Relaxed structures from a DFT study of SiHBr adsorbed on Si-terminated HfSi(210) (axes b < c < a)

They can include metastable forms and reference structures, such as a clean host or a free molecule. Learned potentials proposed many of the starting structures, and made any amorphous part.

A slab (BrHHf24Si25), relaxed in rev-vdW-DF2 with the first 20 atoms held:
51
Lattice="11.48 0 0 -4.7718 9.3161 0 0 0 22.5" pbc="T T F"
Si 0.788 1.233 6
Si 4.815 4.577 6
Si -1.598 5.891 6
Si 2.429 9.235 6
Hf 9.566 1.217 6.156
Hf 3.223 2.393 6.156
Hf 7.18 5.875 6.156
Hf 0.837 7.051 6.156
Hf 6.514 2.595 6.669
Hf 0.172 3.771 6.669
Hf 4.129 7.253 6.669
Hf -2.214 8.428 6.669
Si 4.923 0.411 6.825
Si 8.95 3.754 6.825
Si 2.537 5.069 6.825
Si 6.564 8.412 6.825
Si 2.329 3.303 8.543
Si 7.395 4.618 8.543
Si -0.057 7.961 8.543
Si 5.009 9.276 8.543
Hf 2.304 9.268 8.749
Hf 0.749 1.103 8.755
Hf 4.682 4.61 8.763
Hf -1.647 5.763 8.765
Hf 9.183 2.488 9.241
Hf 1.639 6.012 9.226
Hf 6.795 7.145 9.246
Hf 4.022 1.338 9.26
Si 6.453 2.521 9.348
Si 0.084 3.76 9.351
Si 4.07 7.179 9.36
Si -2.308 8.414 9.394
Hf 2.239 3.354 11.21
Hf 7.386 4.519 11.186
Hf -0.122 7.938 11.171
Hf 5.004 9.18 11.182
Si -0.146 2.065 11.281
Si 4.979 3.299 11.334
Si 2.584 7.97 11.335
Si -2.53 6.729 11.359
Hf 6.815 1.242 11.607
Hf -0.785 4.749 11.633
Hf 4.36 5.882 11.632
Hf 1.608 0.092 11.797
Si 4.148 1.089 12.038
Si 1.609 5.869 12.049
Si 6.65 7.171 12.043
Si 9.086 2.546 12.066
Si 2.773 2.411 13.578
Br 1.425 0.499 14.476
H 3.69 2.399 14.77

A slab (BrHHf24Si25), relaxed in rev-vdW-DF2 with the first 20 atoms held:
51
Lattice="11.48 0 0 -4.7718 9.3161 0 0 0 22.5" pbc="T T F"
Si 0.788 1.233 6
Si 4.815 4.577 6
Si -1.598 5.891 6
Si 2.429 9.235 6
Hf 9.566 1.217 6.156
Hf 3.223 2.393 6.156
Hf 7.18 5.875 6.156
Hf 0.837 7.051 6.156
Hf 6.514 2.595 6.669
Hf 0.172 3.771 6.669
Hf 4.129 7.253 6.669
Hf -2.214 8.428 6.669
Si 4.923 0.411 6.825
Si 8.95 3.754 6.825
Si 2.537 5.069 6.825
Si 6.564 8.412 6.825
Si 2.329 3.303 8.543
Si 7.395 4.618 8.543
Si -0.057 7.961 8.543
Si 5.009 9.276 8.543
Hf 4.689 4.614 8.744
Hf 0.738 1.11 8.769
Hf -1.646 5.759 8.76
Hf 2.302 9.271 8.754
Hf 4.026 1.335 9.242
Hf 1.638 5.995 9.236
Hf 6.796 7.149 9.239
Hf 9.185 2.496 9.257
Si 4.068 7.18 9.344
Si -2.306 8.416 9.347
Si 6.45 2.519 9.355
Si 0.08 3.769 9.397
Hf 2.256 3.342 11.186
Hf 7.362 4.517 11.227
Hf -0.136 8.001 11.181
Hf 5.022 9.148 11.174
Si -0.098 2.067 11.347
Si 4.937 3.312 11.326
Si -2.53 6.744 11.286
Si 2.581 7.981 11.344
Hf 1.602 0.07 11.635
Hf 6.721 1.235 11.624
Hf 4.368 5.903 11.618
Hf -0.806 4.74 11.814
Si 9.089 2.372 11.999
Si 1.642 5.859 12.031
Si 6.67 7.205 12.05
Si 3.989 1.196 12.069
Si 8.241 3.938 13.587
Br -1.099 5.067 14.472
H 8.219 3.083 14.825

A slab (BrHHf24Si25), relaxed in rev-vdW-DF2 with the first 20 atoms held:
51
Lattice="11.48 0 0 -4.7718 9.3161 0 0 0 22.5" pbc="T T F"
Si 0.788 1.233 6
Si 4.815 4.577 6
Si -1.598 5.891 6
Si 2.429 9.235 6
Hf 9.566 1.217 6.156
Hf 3.223 2.393 6.156
Hf 7.18 5.875 6.156
Hf 0.837 7.051 6.156
Hf 6.514 2.595 6.669
Hf 0.172 3.771 6.669
Hf 4.129 7.253 6.669
Hf -2.214 8.428 6.669
Si 4.923 0.411 6.825
Si 8.95 3.754 6.825
Si 2.537 5.069 6.825
Si 6.564 8.412 6.825
Si 2.329 3.303 8.543
Si 7.395 4.618 8.543
Si -0.057 7.961 8.543
Si 5.009 9.276 8.543
Hf 0.754 1.102 8.749
Hf 2.301 9.265 8.748
Hf 4.687 4.611 8.75
Hf -1.653 5.772 8.769
Hf 4.029 1.335 9.232
Hf 9.177 2.494 9.235
Hf 1.64 6 9.24
Hf 6.793 7.144 9.249
Si 6.451 2.518 9.348
Si 0.083 3.772 9.37
Si 4.061 7.181 9.35
Si -2.311 8.425 9.41
Si -0.193 2.035 11.18
Hf 2.263 3.321 11.204
Hf 7.38 4.519 11.184
Hf -0.14 7.971 11.191
Hf 4.967 9.164 11.182
Si 4.972 3.301 11.33
Si 2.563 7.971 11.344
Si -2.545 6.746 11.379
Hf 6.74 1.223 11.613
Hf 4.335 5.883 11.616
Hf -0.814 4.724 11.68
Hf 1.548 0.111 11.823
Si 4.03 1.16 12.023
Si 6.635 7.16 12.048
Si 9.027 2.507 12.056
Si 1.588 5.87 12.052
H 2.203 3.198 13.287
Si 0.63 3.246 13.406
Br 0.818 0.864 14.349

A slab (BrHHf24Si25), relaxed in rev-vdW-DF2 with the first 20 atoms held:
51
Lattice="11.48 0 0 -4.7718 9.3161 0 0 0 22.5" pbc="T T F"
Si 0.788 1.233 6
Si 4.815 4.577 6
Si -1.598 5.891 6
Si 2.429 9.235 6
Hf 9.566 1.217 6.156
Hf 3.223 2.393 6.156
Hf 7.18 5.875 6.156
Hf 0.837 7.051 6.156
Hf 6.514 2.595 6.669
Hf 0.172 3.771 6.669
Hf 4.129 7.253 6.669
Hf -2.214 8.428 6.669
Si 4.923 0.411 6.825
Si 8.95 3.754 6.825
Si 2.537 5.069 6.825
Si 6.564 8.412 6.825
Si 2.329 3.303 8.543
Si 7.395 4.618 8.543
Si -0.057 7.961 8.543
Si 5.009 9.276 8.543
Hf 0.741 1.103 8.765
Hf 4.689 4.609 8.753
Hf -1.636 5.762 8.752
Hf 2.297 9.268 8.758
Hf 4.027 1.348 9.233
Hf 9.181 2.487 9.243
Hf 1.634 5.997 9.248
Hf 6.797 7.146 9.242
Si 4.066 7.178 9.347
Si 6.454 2.522 9.356
Si 0.079 3.755 9.392
Si -2.296 8.416 9.352
Hf 2.254 3.29 11.177
Hf 7.38 4.517 11.182
Hf -0.144 7.988 11.226
Hf 4.998 9.18 11.182
Si 4.961 3.316 11.348
Si -2.546 6.721 11.275
Si 2.591 7.976 11.328
Si -0.145 2.069 11.361
Hf 1.598 0.087 11.629
Hf 6.738 1.226 11.625
Hf 4.416 5.903 11.604
Hf -0.798 4.742 11.797
Si 3.99 1.205 12.048
Si 9.032 2.501 12.036
Si 1.719 5.783 12.022
Si 6.69 7.202 12.066
H -0.45 7.817 13.226
Si 0.722 6.941 13.889
Br -0.948 5.091 14.427

A slab (BrHHf24Si25), relaxed in rev-vdW-DF2 with the first 20 atoms held:
51
Lattice="11.48 0 0 -4.7718 9.3161 0 0 0 22.5" pbc="T T F"
Si 0.788 1.233 6
Si 4.815 4.577 6
Si -1.598 5.891 6
Si 2.429 9.235 6
Hf 9.566 1.217 6.156
Hf 3.223 2.393 6.156
Hf 7.18 5.875 6.156
Hf 0.837 7.051 6.156
Hf 6.514 2.595 6.669
Hf 0.172 3.771 6.669
Hf 4.129 7.253 6.669
Hf -2.214 8.428 6.669
Si 4.923 0.411 6.825
Si 8.95 3.754 6.825
Si 2.537 5.069 6.825
Si 6.564 8.412 6.825
Si 2.329 3.303 8.543
Si 7.395 4.618 8.543
Si -0.057 7.961 8.543
Si 5.009 9.276 8.543
Hf 2.297 9.277 8.745
Hf 0.739 1.108 8.766
Hf 4.684 4.616 8.752
Hf -1.649 5.765 8.755
Hf 9.175 2.484 9.249
Hf 1.642 5.993 9.23
Hf 4.04 1.336 9.254
Si 0.076 3.758 9.347
Hf 6.788 7.145 9.254
Si 6.456 2.531 9.372
Si 4.061 7.186 9.353
Si -2.315 8.418 9.355
Hf 2.23 3.372 11.175
Hf 7.373 4.534 11.192
Hf -0.162 7.975 11.209
Hf 4.988 9.185 11.19
Si 4.963 3.358 11.32
Si -2.551 6.726 11.345
Si 2.576 7.967 11.274
Si -0.144 2.078 11.351
Hf 1.576 0.069 11.648
Hf -0.789 4.746 11.629
Hf 4.343 5.905 11.629
Hf 6.747 1.245 11.705
Si 3.916 1.3 12.026
Si 1.618 5.841 12.045
Si 9.052 2.553 12.06
Si 6.645 7.194 12.074
Si 0.344 9.146 13.492
H 6.482 0.687 13.663
Br 4.454 0.091 15.642
